First-principles data

Task: estimate the DFT-LDA result for Ca1 F6 Sn1 (space group No. 149) (at 16 GPa) (remark: without LO-TO splitting).
Answer: highest-frequency Γ mode without LO–TO splitting 660 cm-1